Simulation summary

transition-state theory on HSE06-D3(BJ)//r2SCAN+rVV10 with a CCSD(T) cluster correction predicts that the etch step (*O)3SiH + HF(g) + H2O(g) → (*O)3SiF + H2(g) + H2O(g) (HF replacing H, with H2O as the proton's relay) on α-cristobalite SiO2 cut along the (101) plane and hydroxylated to 4.9 Q³ Si–OH groups per nm² (1.63 nm² cell) (remark: r2SCAN+rVV10 missed its lab check on barriers) has a log10 of the rate constant of crossing the barrier in s⁻¹ (from the adsorbed state, 25 °C) of -14.5, a log10 of the rate constant of crossing the barrier in s⁻¹ (from the adsorbed state, 250 °C) of -3.4 and a log10 of the rate constant of crossing the barrier in s⁻¹ (from the adsorbed state, 600 °C) of 2.4.

transition-state theory on ωB97M-V//r2SCAN+rVV10 gives the reaction H* + H* → H2(g) (recombinative desorption) at two neighbouring top atoms (Ga-H and Ga-H) on H-covered GaN(0001), strained by −1.5% in its plane (H on three top atoms in four, 1.02 nm² cell) (remark: r2SCAN+rVV10 missed its lab check on barriers) a log10 of the rate constant of crossing the barrier in s⁻¹ (700 °C) of -0.7, a log10 of the rate constant of crossing the barrier in s⁻¹ (900 °C) of 1.9 and a log10 of the rate constant of crossing the barrier in s⁻¹ (1100 °C) of 3.8.

transition-state theory on rev-vdW-DF2//r2SCAN+rVV10 gives the etch step *ReO2 + *O → ReO3(g) (the Re is an adatom, and takes O from the terrace) on (0001) surface of rhenium carrying 1.0 O per nm² on the terrace (1.05 nm² cell) (remark: not checked against measurements; a higher saddle may lie on the way; the products lie above the transition state) a log10 of the rate constant of crossing the barrier in s⁻¹ (25 °C) of -7.1, a log10 of the rate constant of crossing the barrier in s⁻¹ (250 °C) of 1.6 and a log10 of the rate constant of crossing the barrier in s⁻¹ (600 °C) of 6.2.

transition-state theory on HSE06-D3(BJ)//r2SCAN+rVV10 with a CCSD(T) cluster correction predicts that the reaction SnCl2(g) + H* → SnHCl2* (insertion in a surface bond) at a surface Ge atom next to Ge on H-covered Si(001)-2×1 (2.36 nm² cell) (remark: not checked against measurements) has a log10 of the rate constant of crossing the barrier in s⁻¹ (from the adsorbed state, 800 °C) of 6.0 and a log10 of the rate constant of crossing the barrier in s⁻¹ (from the adsorbed state, 1000 °C) of 7.1.

transition-state theory on HSE06-D3(BJ)//r2SCAN+rVV10 with a CCSD(T) cluster correction gives the reaction Cl* + H* → HCl(g) (recombinative desorption) at the two atoms of one dimer (Si-Cl and Si-H) on otherwise H-covered Si(001)-2×1, with one C atom in the nearest like top site that isn't bonded to the site (2.36 nm² cell) (remark: r2SCAN+rVV10 missed its lab check on barriers; the products lie above the transition state; the saddle may be that of another motion) a log10 of the rate constant of crossing the barrier in s⁻¹ (400 °C) of -6.9, a log10 of the rate constant of crossing the barrier in s⁻¹ (600 °C) of -2.1, a log10 of the rate constant of crossing the barrier in s⁻¹ (800 °C) of 0.9 and a log10 of the rate constant of crossing the barrier in s⁻¹ (1000 °C) of 2.9.

transition-state theory on HSE06-D3(BJ)//r2SCAN+rVV10 gives the reaction N-H* + ZrCl4 → N-ZrCl3* + HCl (first ligand exchange) on NH2/H-terminated Si(100)-(2×1) (one of each per dimer, all NH2 on the same side of the dimer row) (1.18 nm² cell) (remark: r2SCAN+rVV10 missed its lab check on barriers; a higher saddle may lie on the way; the products lie above the transition state) a log10 of the rate constant of crossing the barrier in s⁻¹ (from the adsorbed state, 100 °C) of -1.7, a log10 of the rate constant of crossing the barrier in s⁻¹ (from the adsorbed state, 200 °C) of 1.2, a log10 of the rate constant of crossing the barrier in s⁻¹ (from the adsorbed state, 300 °C) of 3.1 and a log10 of the rate constant of crossing the barrier in s⁻¹ (from the adsorbed state, 400 °C) of 4.4.

transition-state theory on r2SCAN+rVV10 gives the etch step *Al + *OH + HF(g) + NH3(g) → *Al-F + H2O(g) + NH3(g) (HF turning OH into H2O, with NH3 as the proton's relay) on AlN(0001) with 75% of the top-layer Al atoms terminated by OH and 25% by H2O (1.00 nm² cell) (remark: not checked against measurements; a barrierless path may exist; a higher saddle may lie on the way; other bonds change too; the polar slab has an unscreened field; the products lie above the transition state; the saddle covers only a later part of the step; the surface is metastable, as it has a lower form) a log10 of the rate constant of crossing the barrier in s⁻¹ (from the start of the path, 25 °C) of 1.3, a log10 of the rate constant of crossing the barrier in s⁻¹ (from the start of the path, 250 °C) of 6.5 and a log10 of the rate constant of crossing the barrier in s⁻¹ (from the start of the path, 600 °C) of 9.2.

transition-state theory on r2SCAN+rVV10 gives the reaction O-H* + (O)2MoF4* → (O)3MoF3* + HF (later ligand exchange; following O-H* + MoF6 → O-MoF5* + HF and then O-H* + O-MoF5* → (O)2MoF4* + HF; the grafted Mo is bonded to two O and one OH of the surface) on (0001)-oriented α-Al2O3 with a hydroxylated surface, 15.3 bridge-bonded OH per nm² (1.37 nm² cell) (remark: this method missed its lab check on barriers; the products lie above the transition state) a log10 of the rate constant of crossing the barrier in s⁻¹ (100 °C) of 3.7, a log10 of the rate constant of crossing the barrier in s⁻¹ (200 °C) of 5.7, a log10 of the rate constant of crossing the barrier in s⁻¹ (300 °C) of 6.9 and a log10 of the rate constant of crossing the barrier in s⁻¹ (400 °C) of 7.8.